Calculated properties

| compound | case | method | remark | result |
|---|---|---|---|---|
| aqueous cleavage of the Si-O bond of Si(OH)3-OC2H5 (a cluster model of deposited SiO2) by HF2⁻ | 1 M etchant, 3 more waters treated explicitly, associative channel | ωB97M-V/C-PCM//B3LYP-D4 | this method missed its lab check; in ωB97M-V/SMD it lies below a neighboring minimum, so is no barrier from that side | Gibbs free energy of TS3 (Si-O bond cleavage) relative to the separated reactants at 25 °C 23.3 kJ mol⁻¹ |
| water-induced splitting of the Si–N linkage of Si(NHSiH3)(OH)2-NHSiH3 (a molecular model of silicon nitride) in aqueous media | 3 additional explicit water molecules, pure water, associative mechanism | PBE0-D3(BJ)/SMD//B3LYP-D4 | this method missed its lab check; in ωB97M-V/SMD it lies below a neighboring minimum, so is no barrier from that side | Gibbs free energy of TS3 (Si-N bond cleavage) relative to the separated reactants at 25 °C 28.7 kJ mol⁻¹ |
| the aqueous cleavage of the Si-O bond of Si(OSiH3)2(NH2)-OSiH3 (a cluster model of silicon oxynitride) by HF with H3O⁺ | 3 further explicit waters, etchant at 1 mol/L, its parts already together, associative path | PBE0-D3(BJ)/SMD//B3LYP-D4 | this method missed its lab check; in ωB97M-V/SMD it lies below a neighboring minimum, so is no barrier from that side | G(TS3, H transfer) − G(isolated reactants) at 25 °C -12.5 kJ mol⁻¹ |
| Zr–O bond-breaking reaction in the etching of ZrO2 by aqueous HF2⁻ with NH4⁺, modeled by the Zr(OH)3-OZr(OH)3 cluster | route starting with metal binding of the new group, in 1 M pre-associated etchant with 3 extra explicit solvent waters | LC-ωPBE-D3(BJ)/SMD//B3LYP-D4 | this method missed its lab check; in ωB97M-V/SMD it lies below a neighboring minimum, so is no barrier from that side; includes the metal's uptake of water; the metal may hold too few waters; forms with a further bridge, which can be much lower, were left out | ΔG(TS3, Zr–F formation) vs. separated reactants at 25 °C -87.3 kJ mol⁻¹; G(TS4) − G(separated reactants) for Zr-O cleavage at 25 °C -104.9 kJ mol⁻¹ |